First-principles data

Crystal	Symmetry	Functional	Result
YMg₃Pd	P2₁/m, No. 11	DFT (r2SCAN)	ε2 at 0.5 eV excluding the intraband (Drude) term 101; ε2 at 0.75 eV excluding the intraband (Drude) term 65; ε2 at 1 eV excluding the intraband (Drude) term 48; ε2 at 1.25 eV excluding the intraband (Drude) term 31; ε2 at 1.5 eV excluding the intraband (Drude) term 22; ε2 at 2 eV excluding the intraband (Drude) term 16
PdPt₂Cu	Imma, No. 74	DFT (r2SCAN)	ε2 at 0.5 eV excluding the intraband (Drude) term 127; ε2 at 0.75 eV excluding the intraband (Drude) term 59; ε2 at 1 eV excluding the intraband (Drude) term 37; ε2 at 1.25 eV excluding the intraband (Drude) term 27; ε2 at 1.5 eV excluding the intraband (Drude) term 23; ε2 at 2 eV excluding the intraband (Drude) term 17
BaSrGe₃	Cmmm, No. 65	DFT (r2SCAN)	ε2 at 0.5 eV excluding the intraband (Drude) term 6.3; ε2 at 0.75 eV excluding the intraband (Drude) term 7.0; ε2 at 1 eV excluding the intraband (Drude) term 13; ε2 at 1.25 eV excluding the intraband (Drude) term 15; ε2 at 1.5 eV excluding the intraband (Drude) term 13; ε2 at 2 eV excluding the intraband (Drude) term 11
IrPdAs	P4/nmm, No. 129	DFT (r2SCAN)	ε2 at 0.5 eV excluding the intraband (Drude) term 7.3; ε2 at 0.75 eV excluding the intraband (Drude) term 14; ε2 at 1 eV excluding the intraband (Drude) term 16; ε2 at 1.25 eV excluding the intraband (Drude) term 19; ε2 at 1.5 eV excluding the intraband (Drude) term 25; ε2 at 2 eV excluding the intraband (Drude) term 31
Sr₃MgCu₃	Cmcm, No. 63	DFT (r2SCAN)	ε2 at 0.5 eV excluding the intraband (Drude) term 96; ε2 at 0.75 eV excluding the intraband (Drude) term 54; ε2 at 1 eV excluding the intraband (Drude) term 37; ε2 at 1.25 eV excluding the intraband (Drude) term 23; ε2 at 1.5 eV excluding the intraband (Drude) term 16; ε2 at 2 eV excluding the intraband (Drude) term 9.3
HfTi₂Ir₂In₃	Amm2, No. 38	DFT (r2SCAN)	ε2 at 3 eV excluding the intraband (Drude) term 18; ε2 at 5 eV excluding the intraband (Drude) term 12
LaAu₄Ge	Cmcm, No. 63	DFT (r2SCAN)	ε2 at 0.5 eV excluding the intraband (Drude) term 87; ε2 at 0.75 eV excluding the intraband (Drude) term 60; ε2 at 1 eV excluding the intraband (Drude) term 38; ε2 at 1.25 eV excluding the intraband (Drude) term 27; ε2 at 1.5 eV excluding the intraband (Drude) term 21; ε2 at 2 eV excluding the intraband (Drude) term 19
Y2ZnAl3	Fmmm	DFT (r2SCAN)	ε2 at 0.5 eV excluding the intraband (Drude) term 28; ε2 at 0.75 eV excluding the intraband (Drude) term 22; ε2 at 1 eV excluding the intraband (Drude) term 19; ε2 at 1.25 eV excluding the intraband (Drude) term 23; ε2 at 1.5 eV excluding the intraband (Drude) term 21; ε2 at 2 eV excluding the intraband (Drude) term 14
Rh₂CuBi	Fm3̄m, No. 225	DFT (r2SCAN)	ε2 at 3 eV excluding the intraband (Drude) term 15; ε2 at 5 eV excluding the intraband (Drude) term 9.9
La₆Se₅S	C2/m, No. 12	r2SCAN+rVV10	ε2 at 0.5 eV excluding the intraband (Drude) term 36; ε2 at 0.75 eV excluding the intraband (Drude) term 11; ε2 at 1 eV excluding the intraband (Drude) term 5.0; ε2 at 1.25 eV excluding the intraband (Drude) term 2.9; ε2 at 1.5 eV excluding the intraband (Drude) term 2.5; ε2 at 2 eV excluding the intraband (Drude) term 2.1
LaPdP	P63/mmc	DFT (r2SCAN)	ε2 at 0.5 eV excluding the intraband (Drude) term 0.80; ε2 at 0.75 eV excluding the intraband (Drude) term 1.6; ε2 at 1 eV excluding the intraband (Drude) term 1.9; ε2 at 1.25 eV excluding the intraband (Drude) term 4.7; ε2 at 1.5 eV excluding the intraband (Drude) term 15; ε2 at 2 eV excluding the intraband (Drude) term 19
Sb₂Se	C2/m, No. 12	r2SCAN+rVV10	ε2 at 3 eV excluding the intraband (Drude) term 10; ε2 at 5 eV excluding the intraband (Drude) term 3.2
MoRu₂	P6₃/mmc, No. 194	DFT (r2SCAN)	ε2 at 3 eV excluding the intraband (Drude) term 26; ε2 at 5 eV excluding the intraband (Drude) term 12
Rb₂Zn₅Sb₄	Cmcm, No. 63	r2SCAN+rVV10	ε2 at 3 eV excluding the intraband (Drude) term 21; ε2 at 5 eV excluding the intraband (Drude) term 7.2
LiCaGe₂	Pnma, No. 62	DFT (r2SCAN)	ε2 at 3 eV excluding the intraband (Drude) term 14; ε2 at 5 eV excluding the intraband (Drude) term 8.6
Hf₄GaSi	P4/mcc, No. 124	DFT (r2SCAN)	ε2 at 0.5 eV excluding the intraband (Drude) term 54; ε2 at 0.75 eV excluding the intraband (Drude) term 29; ε2 at 1 eV excluding the intraband (Drude) term 24; ε2 at 1.25 eV excluding the intraband (Drude) term 24; ε2 at 1.5 eV excluding the intraband (Drude) term 19; ε2 at 2 eV excluding the intraband (Drude) term 14
AuZnGa	F-43m	DFT (r2SCAN)	ε2 at 3 eV excluding the intraband (Drude) term 14; ε2 at 5 eV excluding the intraband (Drude) term 3.4
Cr2IrC	R3m	DFT (r2SCAN)	ε2 at 3 eV excluding the intraband (Drude) term 18; ε2 at 5 eV excluding the intraband (Drude) term 10
Ca₂Au₃ZnGa₄	P4̄m2, No. 115	DFT (r2SCAN)	ε2 at 0.5 eV excluding the intraband (Drude) term 61; ε2 at 0.75 eV excluding the intraband (Drude) term 37; ε2 at 1 eV excluding the intraband (Drude) term 25; ε2 at 1.25 eV excluding the intraband (Drude) term 18; ε2 at 1.5 eV excluding the intraband (Drude) term 13; ε2 at 2 eV excluding the intraband (Drude) term 18
Zn2SnTe4	P-42m	r2SCAN+rVV10	ε2 at 3 eV excluding the intraband (Drude) term 8.1; ε2 at 5 eV excluding the intraband (Drude) term 12
α-MgPd₃	I4/mmm, No. 139	DFT (r2SCAN)	ε2 at 0.5 eV excluding the intraband (Drude) term 62; ε2 at 0.75 eV excluding the intraband (Drude) term 56; ε2 at 1 eV excluding the intraband (Drude) term 38; ε2 at 1.25 eV excluding the intraband (Drude) term 34; ε2 at 1.5 eV excluding the intraband (Drude) term 27; ε2 at 2 eV excluding the intraband (Drude) term 19
Ba₃In	P6₃/mmc, No. 194	DFT (r2SCAN)	ε2 at 0.5 eV excluding the intraband (Drude) term 36; ε2 at 0.75 eV excluding the intraband (Drude) term 43; ε2 at 1 eV excluding the intraband (Drude) term 28; ε2 at 1.25 eV excluding the intraband (Drude) term 21; ε2 at 1.5 eV excluding the intraband (Drude) term 20; ε2 at 2 eV excluding the intraband (Drude) term 11
BaAg₄Al	P6̄m2, No. 187	DFT (r2SCAN)	ε2 at 0.5 eV excluding the intraband (Drude) term 31; ε2 at 0.75 eV excluding the intraband (Drude) term 33; ε2 at 1 eV excluding the intraband (Drude) term 31; ε2 at 1.25 eV excluding the intraband (Drude) term 30; ε2 at 1.5 eV excluding the intraband (Drude) term 21; ε2 at 2 eV excluding the intraband (Drude) term 8.3
Sc8Ru2Pd	Imm2	DFT (r2SCAN)	ε2 at 3 eV excluding the intraband (Drude) term 16; ε2 at 5 eV excluding the intraband (Drude) term 7.6